Computed values

At the HSE06 hybrid DFT level, Al2GaBP4 [R3m] (under biaxial strain of +1.2% in the (0001) plane) shows a computed energy band gap of 1.68 eV. At the optB88-vdW level, HfNbZnC [P-3m1] shows a computed energy band gap of 0.00 eV. According to HISS, SrCuFeB2 [I-4m2] has a computed energy band gap of 0.00 eV. According to PBE0, Pb5S4Te [R-3m] has a computed energy band gap of 1.46 eV.